Simulation summary

Q: What does r2SCAN give for Ca$_{3}$MgO (space group Pm$\bar{3}$m)?
A: The K$_{0}$ is 44 GPa.

Task: estimate the r2SCAN result for CoBe$_{8}$Ga (space group R$\bar{3}$m) (spin-orbit: if heavy).
Answer: ρ(300 K) for 8 nm × 8 nm wire (r2SCAN, SOC-corrected where applicable) 37.4 μΩ cm

Q: What does HSE06, on the structure from r2SCAN+rVV10 give for downeyite (SeO$_{2}$)?
A: The ε$_{∞}$ (HSE06) is 3.72.

Q: What does r2SCAN give for Ni$_{3}$ZnAlGe$_{5}$ (space group Immm)?
A: The K$_{0}$ is 121 GPa.

Q: What does r2SCAN+rVV10 give for KPt$_{2}$O$_{3}$(0001) surface (space group R$\bar{3}$m)?
A: The ionization energy is 1.28 eV.

Task: estimate the HSE06 result for IrPSe (space group P2$_{1}$3).
Answer: calculated bandgap energy 2.24 eV

Q: What does r2SCAN give for PtI2 (space group Im-3m)?
A: The formation energy from the elements is -0.11 eV per atom.
As measured, PtI2 (phase not stated) has a formation enthalpy of -16.7 kJ/mol (298 K).

Q: What does r2SCAN give for Mg$_{2}$Ti$_{3}$Rh$_{2}$AuIn$_{3}$(101) surface (space group I$\bar{4}$m2) (remark: may be polar)?
A: The surface energy is 1.44 J m-2.

Q: What does r2SCAN give for NbV$_{3}$Co$_{4}$Si$_{4}$ (space group P$\bar{4}$3m)?
A: The crystal density is 6.12 g/cm^3, the energy above the convex hull of competing phases is 42 meV per atom and the cohesive energy is 5.37 eV per atom.

Q: What does r2SCAN give for MoZn7 (space group Fm-3m)?
A: The phonon-limited resistivity at room temperature along the most conductive direction (r2SCAN) is 17.24 μΩ cm, the ratio of the largest to the smallest principal resistivity calculated with r2SCAN is 1.00, the r2SCAN electron-phonon resistivity at 77 K in the Ziman approximation is 2.81 μΩ cm, the temperature coefficient of the phonon-limited resistivity at room temperature in r2SCAN is 0.359 % per K, the τ$_{Drude}$ (300 K, r2SCAN) is 14.5 fs and the unscreened plasma frequency ω$_{p}$ from the r²SCAN functional is 4.42 eV.

Q: What does r2SCAN+rVV10, from the Fermi surface give for Sr2HfNbO6 (space group P21/c)?
A: The average plasma frequency ω$_{p}$ is 1.44 eV.

Task: estimate the r2SCAN result for Rh$_{3}$Sn$_{2}$Ge (space group P$\bar{6}$2m).
Answer: total magnetic moment per atom 0.00 μB/atom